Calculated properties

compound	case	method	remark	⁷¹Ga NMR quadrupolar coupling parameter C_Q [MHz]
InGaZnO$_4$ with an amorphous structure	Ga atom (bonded to 4 O and 1 H; to 5 O without the defect; 1.83 Å from the defect) at an O vacancy holding one H (charge +1; as H on metal; the missing O was bonded to 1 In, 1 Ga and 1 Zn; nearest metals Zn at 1.9 Å, Ga at 2.0 Å, In at 2.2 Å, Ga at 2.6 Å and Ga at 2.9 Å)	LAK on r2SCAN geometries	such values missed their lab check; a learned potential made the glass	-12.8